According to hybrid DFT (HSE06), KLaTi2O6 [Fm-3m] (remark: doubtful: it includes the strain energy of another functional's geometry) has an E − E(Amm2 ordering) of 59.05 meV atom⁻¹.
At the PBEsol+SOC level, ordered Sr₀.₅Ba₀.₅ZrO₃ [Fm-3m, #225] (remark: doubtful: it includes the strain energy of another functional's geometry) shows an E − E(Amm2 ordering) of 3.157 meV atom⁻¹.
According to DFT (r2SCAN), Nb2CN [Cmmm] (Cmmm order) (remark: doubtful: it includes the strain energy of another functional's geometry) has an E − E(Amm2 ordering) of -9.423 meV atom⁻¹.
According to DFT-PBEsol, ordered In₀.₇₅Ga₀.₂₅P [Amm2, #38] (atomic ordering with C2 symmetry) has an E − E(Amm2 ordering) of -0.016 meV atom⁻¹.